First-principles data

1. cubic MoFeGe(110) slab (space group F-43m), treated as non-magnetic: DFT-r2SCAN workfunction 4.50 eV